gas-phase dissociation CoH(iPr-amd)⁺ → Co(iPr-amd)⁺ + H, iPr-amd: N,N'-diisopropylacetamidinato by ωB97M-V//ωB97X-D3(BJ) (remark: not checked against measurements; a ground state's spin is unsure) => D(0 K) 1.63 eV
hydroxylated (111) surface of bixbyite-type In2O3 with a bridging OH coverage of 3.4 nm⁻², N atom (in C4H13N2OSn; bonded to 2 C and Sn, and to In of the surface) of the adsorbed product of the step O-Sn(NMe2)3* + H2O → O-Sn(NMe2)2(OH)* + HNMe2 (earlier: Sn(NMe2)4 binds at O-H and loses NMe2 as HNMe2), coverage 0.56 per nm² by r2SCAN ΔSCF on r2SCAN+rVV10 geometries (remark: its lab check passed, but had no case like this; the product may have lower forms) => BE(N 1s) relative to E_vac of the surface prior to adsorption (single-line experimental calibration) 402.57 eV
tungsten carbide (WC) (space group P-6m2), WC-type structure, under a constant hydrostatic pressure of 4 GPa, in tension along [0001], other stresses relaxed, stress and strain counted from the hydrostatic state by DFT-PBEsol (remark: past the first instability in r2SCAN) => true stress at 15% elongation 94.0 GPa, true stress at 17.5% elongation 101.9 GPa, true stress at 20% elongation 107.1 GPa, true stress at 22.5% elongation 110.2 GPa, true stress at 25% elongation 111.9 GPa, true stress at 27.5% elongation 113.0 GPa
α-cristobalite SiO2(101) with 4.9 single silanols per nm², reaction O-Co(iPr-amd)* + N2H4 → O-Co(NHNH2)* + HiPr-amd (co-reactant's ligand exchange; following O-H* + Co(iPr-amd)2 → O-Co(iPr-amd)* + HiPr-amd; the grafted Co is bonded to one O and one OH of the surface; iPr-amd = N,N'-diisopropylacetamidinato), 1.63 nm² cell by rev-vdW-DF2//r2SCAN+rVV10 (remark: not checked against measurements; the reference surface isn't in its lowest form; the reference surface relaxed to a lower form) => pre-reaction adsorption energy, negative when bound -1.25 eV, E(separated products) − E(separated reactants) 0.37 eV, reaction energy for the lowest-energy site found, between separated reactants and separated products 0.28 eV, E_rxn with the gaseous product still adsorbed, relative to the separated reactants -1.20 eV, energy required to desorb the gaseous product 1.57 eV